First-principles data

[HSE06 hybrid DFT] InGa6P7 [No. 160], aluminum substituting for gallium (site 1 of 6), 1 out of 18: computed largest energy gap near the Fermi level = 2.000 eV, computed highest occupied to lowest unoccupied eigenvalue gap = 2.000 eV
[GGA-PBEsol] K2BaMgP2O8 [No. 164], tin substituting for phosphorus, 1 out of 6: net magnetic moment of the simulation cell (spin only) = 1 μ_B, largest atomic spin magnetic moment = 0.442 μ_B
[HSE06 hybrid DFT] Ca2CoTeO6 [No. 14], (010)-oriented surface, 11.2 Å slab: surface energy σ = 1.43 J m-2
[DFT-LDA] MnFe4Al3 [P4/mmm], Cd substituting for Al (8-fold site), 1 in 12 (remark: doubtful: it includes the strain energy of another functional's geometry): ΔE_sub = 3.68 eV
[GGA-PBEsol] CsClF6 [No. 166] (remark: doubtful): effective mass of electrons = 2.37 m_0
[r2SCAN meta-GGA] Ti4CO5 [No. 2], neutral oxygen-site vacancy (site 3 of 3), supercell size: 30 atoms: density of states within about 0.4 eV of the Fermi energy = 0.368 states/eV per atom
[HSE06 hybrid DFT] PtSbSe [Pmn21], (110) surface, 9.6 Å film: density of states within about 0.2 eV of the Fermi energy = 0.297 states/eV per atom
[HSE06 hybrid DFT] CoCu3Sn6 [P21/c], (001) surface, 4.6 Å film: density of states within about 0.2 eV of the Fermi energy = 0.359 states/eV per atom